Computed values

wurtzite GaN, F-F pair (F_{i}–F_{i}), in the q = -2 charge state | r2SCAN (remark: such values missed their lab check) | initial-state chemical shift of the nitrogen 1s binding energy for one atom 2.1 Å from the centre of the defect, referenced to the perfect lattice -2.40 eV | initial-state chemical shift of the nitrogen 1s binding energy for one atom 2.2 Å from the centre of the defect, referenced to the perfect lattice -1.31 eV | N 1s BE(defective) − BE(pristine), initial state only, 3-atom mean for the lower-valued of 2 kinds of site at 2.9 Å from the defect centre -0.90 eV | initial-state N 1s core-level shift (CLS, binding-energy scale) from pristine bulk for one atom in the shell 2.9 Å from the defect center, higher in value of the shell's 2 site classes -0.86 eV | N 1s binding-energy shift from the defect-free crystal in the initial-state approximation (average of 2 atoms 3.5 Å from the defect center) -0.86 eV | initial-state chemical shift of the nitrogen 1s binding energy for one atom 4.0 Å from the centre of the defect, referenced to the perfect lattice -1.32 eV
beta-Si3N4, N-site vacancy, charge state +1, at the N site with 3 Si neighbors at 1.73 Å | r2SCAN (remark: such values missed their lab check) | N 1s binding-energy shift from the defect-free crystal in the initial-state approximation (average of 2 atoms 2.8 Å from the defect center, 3rd highest shift of 3 distinct groups at that distance) 0.62 eV | initial-state N 1s BE shift vs. pristine bulk (6-atom average, 2.8 Å from defect center, 2nd highest value of 3 site types there) 0.76 eV | mean initial-state N 1s core-level shift (ΔBE) from the perfect lattice for 3 atoms in the shell 2.8 Å from the defect center, highest in value of the shell's 3 environments 0.85 eV